DFT results

Compound	Case	Method	Mean Bader charge of Mg [e]
Mg-Si co-doped wurtzite AlN with 16.7% Mg and 16.7% Si on the cation sites	(0001) film, 0% biaxial strain, one Al₃₂Mg₈Si₈N₄₈ SQS	r2SCAN+rVV10	1.70